Computed values

| Crystal | Case | Method | Remark | Result |
|---|---|---|---|---|
| amorphous Si₃N₄ surface with 4.3 NH₂ nm⁻² and 4.3 NH nm⁻² | (cyclopentadienyl)tris(dimethylamido)hafnium adsorbed on a full inhibitor layer of benzotriazole (bound by benzotriazole + NH2* → C6H4N3* + NH3; 3.4 per nm²), 1.16 nm² cell, gas at 10 Pa | transition-state theory on r2SCAN+rVV10 | not checked against measurements; one patch of a glass that a learned potential made; the slab has a lower form; with estimated vibrations | base-10 logarithm of the equilibrium fractional coverage of the intact adsorbate at 250 °C, without reactions -8.9 |
| bare Ru(0001) | (2,4-dimethylpentadienyl)(ethylcyclopentadienyl)ruthenium adsorbed on a full inhibitor layer of pyridine (bound by pyridine → pyridine*; 2.5 per nm²), 1.57 nm² cell, gas at 10 Pa | transition-state theory on rev-vdW-DF2//r2SCAN+rVV10 | not checked against measurements; with estimated vibrations | base-10 logarithm of the equilibrium fractional coverage of the intact adsorbate at 250 °C, without reactions -8.7 |
| clean (110) facet of W | HfCl4 adsorbed on a full inhibitor layer of 1,2-ethanedithiol (bound by ethanedithiol → C2H4* + 2 S* + H2; 2.0 per nm²), 1.48 nm² cell, gas at 10 Pa | transition-state theory on optB88-vdW//r2SCAN+rVV10 | not checked against measurements; the inhibitors move aside, over an unknown barrier; with estimated vibrations | base-10 logarithm of the equilibrium fractional coverage of the intact adsorbate at 250 °C, without reactions -4.7 |
| clean (100)-oriented TiN surface | tricarbonyl(trimethylenemethane)ruthenium adsorbed on a full inhibitor layer of trichloro(propyl)silane (bound by Si(nPr)Cl3 → SiC3H7Cl2* + Cl*; 1.7 per nm²), 1.78 nm² cell, gas at 10 Pa | transition-state theory on optB88-vdW//r2SCAN+rVV10 | not checked against measurements; with estimated vibrations | base-10 logarithm of the equilibrium fractional coverage of the intact adsorbate at 250 °C, without reactions -3.6 |
| amorphous Al₂O₃ surface with an OH density of 7.2 nm⁻² | tricarbonyl(cycloheptatriene)molybdenum adsorbed on a full inhibitor layer of (dimethylamino)trimethylsilane (bound by SiMe3(NMe2) + H* → SiC3H9* + C2H7N; 2.7 per nm²), less one molecule per cell,, 1.11 nm² cell, gas at 10 Pa | transition-state theory on r2SCAN+rVV10 | not checked against measurements; one patch of a glass that a learned potential made; the slab has a lower form; with estimated vibrations | base-10 logarithm of the equilibrium fractional coverage of the intact adsorbate at 250 °C, without reactions -6.3 |
| clean (110) facet of Mo | Mo(CO)6 adsorbed on a full inhibitor layer of butyl(dimethylamino)dimethylsilane (bound by SiMe2(nBu)(NMe2) → SiC8H20N* + ½ H2; 2.0 per nm²), 1.54 nm² cell, gas at 10 Pa | transition-state theory on optB88-vdW//r2SCAN+rVV10 | not checked against measurements; with estimated vibrations | base-10 logarithm of the equilibrium fractional coverage of the intact adsorbate at 250 °C, without reactions -6.8 |
| SiOCH, modeled as methylated amorphous SiO₂ with 2.8 Si-CH₃ and 1.4 OH per nm² | bis(cyclopentadienyl)dihydridomolybdenum adsorbed, 1.45 nm² cell, gas at 10 Pa | transition-state theory on r2SCAN+rVV10 | not checked against measurements; one patch of a glass that a learned potential made; the slab may have a lower form | base-10 logarithm of the equilibrium fractional coverage of the intact adsorbate at 250 °C, without reactions -5.7 |
| amorphous TiO2 with 4.1 OH per nm² | MoO2Cl2 adsorbed on a full inhibitor layer of aniline (bound by aniline + OH* → C6H6N* + H2O; 2.7 per nm²), 1.46 nm² cell, gas at 10 Pa | transition-state theory on optB88-vdW//r2SCAN+rVV10 | not checked against measurements; one patch of a glass that a learned potential made; with estimated vibrations | base-10 logarithm of the equilibrium fractional coverage of the intact adsorbate at 400 °C, without reactions -2.4 |
| Cl-terminated Si(100)-(2×1), one Cl per surface dimer atom | B2H6 adsorbed, 1.18 nm² cell, gas at 10 Pa | transition-state theory on ωB97M-V//r2SCAN+rVV10 | not checked against measurements | base-10 logarithm of the equilibrium fractional coverage of the intact adsorbate at 250 °C, without reactions -8.6 |
| clean (111) facet of Cu | bis(tert-butylimido)bis(dimethylamido)molybdenum adsorbed, 1.48 nm² cell, gas at 10 Pa | transition-state theory on optB88-vdW//r2SCAN+rVV10 | not checked against measurements | base-10 logarithm of the equilibrium fractional coverage of the intact adsorbate at 250 °C, without reactions -5.4 |
| amorphous WO₃ surface bearing 4.1 OH groups per square nanometer, a model of the native oxide on W metal | bis(ethylcyclopentadienyl)ruthenium adsorbed on a full inhibitor layer of butylphosphonic acid (bound by BuPO3H2 + OH* → PC4H10O3* + H2O; 1.4 per nm²), less one molecule per cell,, 1.46 nm² cell, gas at 10 Pa | transition-state theory on HSE06-D3(BJ)//r2SCAN+rVV10 | not checked against measurements; one patch of a glass that a learned potential made; with estimated vibrations | base-10 logarithm of the equilibrium fractional coverage of the intact adsorbate at 250 °C, without reactions -0.9 |
| clean, unfunctionalized surface of amorphous HfO₂ | MoCl5 adsorbed on a full inhibitor layer of butanethiol (bound by BuSH → C4H9S* + H*; 0.8 per nm²), 1.19 nm² cell, gas at 10 Pa | transition-state theory on HSE06-D3(BJ)//r2SCAN+rVV10 | not checked against measurements; one patch of a glass that a learned potential made; with estimated vibrations | base-10 logarithm of the equilibrium fractional coverage of the intact adsorbate at 400 °C, without reactions 0.0 |
| hydrogen-passivated Si₀.₅Ge₀.₅(100)-(2×1) surface with a single H on every dimer atom | Ge2H6 adsorbed, 1.22 nm² cell, gas at 10 Pa | transition-state theory on optB88-vdW//r2SCAN+rVV10 | not checked against measurements; one random arrangement of the alloy | base-10 logarithm of the equilibrium fractional coverage of the intact adsorbate at 250 °C, without reactions -8.1 |
| hydroxylated monoclinic ZrO₂ (-111) surface with a bridging OH density of 4.5 nm⁻² | MoOF4 adsorbed, 1.33 nm² cell, gas at 10 Pa | transition-state theory on r2SCAN+rVV10 | not checked against measurements; includes a rearrangement of the surface | base-10 logarithm of the equilibrium fractional coverage of the intact adsorbate at 250 °C, without reactions 0.0 |
| clean (111) facet of Pt | MoO2Cl2 adsorbed on a full inhibitor layer of ethanol (bound by EtOH → C2H5O* + ½ H2; 4.2 per nm²), less one molecule per cell,, 1.67 nm² cell, gas at 10 Pa | transition-state theory on r2SCAN+rVV10 | not checked against measurements; with estimated vibrations | base-10 logarithm of the equilibrium fractional coverage of the intact adsorbate at 400 °C, without reactions -5.4 |
| 4H-SiC(0001) with 1 ML of H (one atop each surface Si) | MoOCl4 adsorbed, 0.98 nm² cell, gas at 10 Pa | transition-state theory on optB88-vdW//r2SCAN+rVV10 | not checked against measurements; an electron probably moves on adsorption; on the hexagonally stacked one of this polytype's two terraces | base-10 logarithm of the equilibrium fractional coverage of the intact adsorbate at 250 °C, without reactions -8.1 |
| Cu₂O(100) with a bridging OH density of 5.6 nm⁻², as a model of the native oxide on Cu | MoOCl4 adsorbed, 1.43 nm² cell, gas at 10 Pa | transition-state theory on rev-vdW-DF2//r2SCAN+rVV10 | not checked against measurements; an electron probably moves on adsorption | base-10 logarithm of the equilibrium fractional coverage of the intact adsorbate at 250 °C, without reactions 0.0 |